ωB97M-V/SMD//B3LYP-D4 predicts that the aqueous cleavage of the Al-O bond of [AlF2(H2O)3-OH2]⁺ by water (3 further explicit waters, in pure water, water exchange) (remark: this method missed its lab check; ωB97M-V's barriers on metals are below measured ones) has a Gibbs energy barrier at 25 °C (largest rise from the reactants or any minimum reached first) of 38.1 kJ/mol and a log10 of the Eyring rate per bond in s⁻¹ (25 °C, in pure water) of 6.1.

r2SCAN-D4/SMD//B3LYP-D4 gives the cleavage of the In–As bond by HF in water for the In(OH)$_2$(H$_2$O)-AsH$_2$ cluster model of InAs (6 further explicit waters, etchant at 1 mol/L, an alternative to the lowest path found, a path on which the metal first binds the new group) (remark: this method missed its lab check; rough, as a constrained structure stands in for a saddle; the metal has fewer neighbors than in many solids, so may react far more easily than its film; the metal may hold too few waters; ωB97M-V's barriers on metals are below measured ones) a Gibbs energy barrier at 25 °C (largest rise from the reactants or any minimum reached first) of 80.4 kJ/mol.

ωB97M-V/C-PCM//B3LYP-D4 predicts that the aqueous cleavage of the Si-O bond of Si(OH)3-OAs(OH)2 (a cluster model of arsenic-doped oxide) by water (helped by NH3) (3 further explicit waters, etchant at 1 mol/L, an alternative to the lowest path found, associative path) (remark: this method missed its lab check) has a Gibbs energy barrier at 25 °C (largest rise from the reactants or any minimum reached first) of 59.4 kJ/mol.

PBE0-D3(BJ)/SMD//B3LYP-D4 gives the aqueous cleavage of the Si-P bond of Si(OH)3-PH2 (a cluster model of phosphorus-doped silicon) by HF (3 further explicit waters, etchant at 1 mol/L, an alternative to the lowest path found, direct path with no adduct) (remark: this method missed its lab check) a Gibbs energy barrier at 25 °C (largest rise from the reactants or any minimum reached first) of 65.1 kJ/mol.

ωB97M-V/SMD//B3LYP-D4 predicts that the Ge wet-etch step modeled by Ge-Ge cleavage of the GeH$_2$(GeH$_3$)-GeH$_3$ cluster with F⁻(aq) (6 further explicit waters, etchant at 1 mol/L, direct path with no adduct) (remark: this method missed its lab check; ωB97M-V's barriers for Ge and SiGe are far above those from measured etch rates) has a Gibbs energy barrier at 25 °C (largest rise from the reactants or any minimum reached first) of 145.6 kJ/mol, a log10 of the Eyring rate per bond in s⁻¹ (25 °C, 1 mol/L of etchant) of -12.7 and a log10 of the second-order Eyring rate constant per bond in L mol⁻¹ s⁻¹ (25 °C, dilute limit) of -12.7.

r2SCAN-D4/SMD//B3LYP-D4 gives Si(OH)$_3$-Si(SiH$_3$)$_2$GeH$_3$ as a SiGe cluster model, Si-Si bond oxidized by CH3CO3H(aq) (3 further explicit waters, etchant at 1 mol/L, multistep oxidation) (remark: this method missed its lab check) a Gibbs energy barrier at 25 °C (largest rise from the reactants or any minimum reached first) of 57.3 kJ/mol and a log10 of the Eyring rate per bond in s⁻¹ (25 °C, 1 mol/L of etchant) of 2.8.

r2SCAN-D4/SMD//B3LYP-D4 predicts that the aqueous oxidation of the Ge-Ge bond of GeH3-GeH3 (a cluster model of germanium) by H2O2 with HF (3 further explicit waters, etchant at 1 mol/L, its parts already together, one-step oxidation) (remark: this method missed its lab check; B3LYP-D4 and ωB97M-V disagree, so the saddle may be misplaced; ωB97M-V's barriers for Ge and SiGe are far above those from measured etch rates) has a Gibbs energy barrier at 25 °C (largest rise from the reactants or any minimum reached first) of 105.8 kJ/mol and a log10 of the Eyring rate per bond in s⁻¹ (25 °C, 1 mol/L of preassociated etchant) of -5.7.

ωB97M-V/SMD//B3LYP-D4 gives the aqueous cleavage of the Si-O bond of Si(OH)-O at a corner of the cage Si4O6, whose other corners bear H (a cluster model of SiO2) by water (helped by H3PO4) (3 further explicit waters, etchant at 1 mol/L, associative path) (remark: this method missed its lab check) a Gibbs energy barrier at 25 °C (largest rise from the reactants or any minimum reached first) of 63.0 kJ/mol, a log10 of the Eyring rate per bond in s⁻¹ (25 °C, 1 mol/L of etchant) of 1.7 and a log10 of the second-order Eyring rate constant per bond in L mol⁻¹ s⁻¹ (25 °C, dilute limit) of 1.7.

ωB97M-V/SMD//B3LYP-D4 predicts that Si–N bond cleavage in Si(CH$_3$)(NH$_2$)$_2$-NHSiH$_3$ (a cluster model of SiCN) by H$_2$F$_3$⁻ in aqueous solution (3 further explicit waters, etchant at 1 mol/L, associative path) (remark: this method missed its lab check; probably overstates the barrier, as another protonated group would leave first; ωB97M-V's Si-N barriers are far below those from measured etch rates) has a Gibbs energy barrier at 25 °C (largest rise from the reactants or any minimum reached first) of 35.5 kJ/mol and a log10 of the Eyring rate per bond in s⁻¹ (25 °C, 1 mol/L of etchant) of 6.6.

r2SCAN-D4/SMD//B3LYP-D4 predicts that the aqueous cleavage of the Hf-N bond of HfF3-NHHf(OH)3 (a cluster model of the oxidised surface of a nitride of Hf) by OH⁻ (3 further explicit waters, etchant at 1 mol/L, hydrolysis) (remark: this method missed its lab check; the metal has fewer neighbors than in many solids, so may react far more easily than its film; the metal may hold too few waters; ωB97M-V's barriers on metals are below measured ones; forms with a further bridge, which can be much lower, were left out) has a Gibbs energy barrier at 25 °C (largest rise from the reactants or any minimum reached first) of 78.7 kJ/mol and a log10 of the Eyring rate per bond in s⁻¹ (25 °C, 1 mol/L of etchant) of -1.0.

r2SCAN-D4/SMD//B3LYP-D4 predicts that breaking of the Si-Si bond in Si(OH)$_3$-SiH$_2$PH$_2$ by HF$_2$⁻ in water (P-doped silicon modelled as a cluster) (3 further explicit waters, etchant at 1 mol/L, associative path) (remark: this method missed its lab check) has a Gibbs energy barrier at 25 °C (largest rise from the reactants or any minimum reached first) of 51.2 kJ/mol and a log10 of the Eyring rate per bond in s⁻¹ (25 °C, 1 mol/L of etchant) of 3.8.

ωB97M-V/SMD//B3LYP-D4 predicts that the cleavage of the Si–O bond by HF in water for the Si(OH)$_3$-OSi(OH)$_2$F cluster model of SiO$_2$ (3 further explicit waters, etchant at 1 mol/L, associative path) (remark: this method missed its lab check) has a Gibbs energy barrier at 25 °C (largest rise from the reactants or any minimum reached first) of 46.6 kJ/mol, a log10 of the Eyring rate per bond in s⁻¹ (25 °C, 1 mol/L of etchant) of 4.6 and a log10 of the second-order Eyring rate constant per bond in L mol⁻¹ s⁻¹ (25 °C, dilute limit) of 4.6.

ωB97M-V/C-PCM//B3LYP-D4 gives hydrolysis of the Si–O bond in the SiO$_2$ cluster model SiF$_3$-OSi(OH)$_3$ by H2O in aqueous solution (6 further explicit waters, in pure water, associative path) (remark: this method missed its lab check) a Gibbs energy barrier at 25 °C (largest rise from the reactants or any minimum reached first) of 29.0 kJ/mol and a log10 of the Eyring rate per bond in s⁻¹ (25 °C, in pure water) of 7.7.